Calculations on the (01-12) F6HgPb surface in R-3 with DFT (r2SCAN) yield an adsorption energy of CO by the try's functional of -0.44 eV.

Calculations on the (0 0 1) Ca2F8Pb surface in C2/m with DFT (r2SCAN) yield an adsorption energy of CO by the try's functional of -0.28 eV.